Simulation summary

The recoil ejection of Cl from the surface of NH2- and NH-bearing amorphous Si3N4 in reconstructed form, with HCl added at 0.9 per nm² (kick along the outward normal to the Cl atom, which has 1 Cl-Si bond to the surface and lies 0.42 Å below the highest atom, 1.16 nm² cell at 0 K) was studied in r2SCAN molecular dynamics (remark: not checked against measurements; the fragment may still share charge with the slab where its flight was stopped; a learned potential made the glass), where its minimum recoil kinetic energy needed to escape the surface equals 5.87 eV and its recoil-threshold to frozen-atom-removal energy ratio equals 1.17.
Within r2SCAN molecular dynamics, the recoil ejection of SiF from the surface of H-terminated Si(110) (initially one H per surface Si) with 2.4 H atoms per nm² replaced by F (kick along the outward normal to the group SiF as a whole, which has 3 Si-Si bonds to the surface and whose Si lies 1.31 Å below the highest atom, 1.25 nm² cell at 0 K) (remark: this method missed its lab check on differences between elements' cohesive energies; a weaker kick sends it skimming sideways, and might free it in the end; the threshold for a recoil of one of its atoms alone could be quite different) is found to have a minimum recoil kinetic energy needed to escape the surface of 9.60 eV and a recoil-threshold to frozen-atom-removal energy ratio of 1.45.
The recoil ejection of AlF from the surface of fluorinated α-Al2O3(0001), with 15.3 bridging F per nm², then modified (O replaced by 2 F: 2.2 per nm²) (kick along the outward normal to the group AlF as a whole, which has 4 Al-F bonds to the surface and whose Al lies 1.34 Å below the highest atom, 1.37 nm² cell at 0 K) was studied in r2SCAN molecular dynamics (remark: not checked against measurements; the threshold for a recoil of one of its atoms alone could be quite different), where its minimum recoil energy for the Al to leave as AlF2 equals 13.0 eV.
The recoil ejection of CuN from the surface of clean Cu(111) surface after addition of 6.1 N/nm² (kick along the outward normal to the group CuN as a whole with ligands that it shared with its neighbours, which has 5 Cu-Cu, 1 Cu-N and 3 N-Cu bonds to the surface and whose Cu is outermost, 0.66 nm² cell at 0 K) was studied in r2SCAN molecular dynamics (remark: this method missed its lab check on differences between elements' cohesive energies; the threshold for a recoil of one of its atoms alone could be quite different), where its threshold recoil energy (at which the Cu leaves as Cu) equals 8.23 eV.
Within r2SCAN molecular dynamics, the recoil ejection of Hf from the surface of reconstructed clean monoclinic HfO2(001) after O → 2 F replacement at a density of 2.8 per nm² (kick along the outward normal to the Hf atom, which has 4 Hf-O and 2 Hf-F bonds to the surface and lies 1.21 Å below the highest atom, 1.06 nm² cell at 0 K) (remark: not checked against measurements; may be off, as the trajectory didn't conserve energy well; it passes close to another atom) is found to have a minimum recoil energy for the Hf to leave as HfF2O of 16.9 eV.
The recoil ejection of H from the surface of clean Mo(110) surface after addition of 1.2 H/nm² (kick along the outward normal to the H atom, which has 3 H-Mo bonds to the surface and is outermost, 0.84 nm² cell at 0 K) was studied in r2SCAN molecular dynamics (remark: this method missed its lab check on differences between elements' cohesive energies), where its minimum recoil kinetic energy needed to escape the surface equals 3.17 eV and its recoil-threshold to frozen-atom-removal energy ratio equals 1.01.